DFT-LDA gives Bi₂PtRuTi₂ [#122] a hole effective mass m_h* harmonically averaged over directions of 0.512 m₀. DFT (PBEsol) predicts that Cr₄Cd₂SrBaO₁₆ [#115] (remark: doubtful) has a hole effective mass m_h* harmonically averaged over directions of 2.212 m₀.